Compound	System	Method	Remark	Activation energy of the reaction from the adsorbed state, from the local Arrhenius slope at 250 °C [eV]	log10 of the forward rate constant from the adsorbed state (s⁻¹) at 250 °C	log10 kr (reverse reaction, kr in s⁻¹) at 250 °C	Arrhenius activation energy for desorption of the gaseous product at 250 °C [eV]	Decadic logarithm of the rate constant for release of the gaseous product from the surface in s⁻¹ at 250 °C	log10 of the reaction probability at 250 °C
TiN(100) (clean surface)	reaction C8H10N* + H2 → PhNMe2 + H* at a full inhibitor layer of N,N-dimethylaniline (bound by PhNMe2 → C8H10N* + ½ H2; 2.2 per nm²), 1.78 nm² cell, gas at 10 Pa	transition-state theory on optB88-vdW//r2SCAN+rVV10	r2SCAN+rVV10 missed its lab check on layers' densities and losses	0.74	2.8	5.1	1.52	4.5	-10.4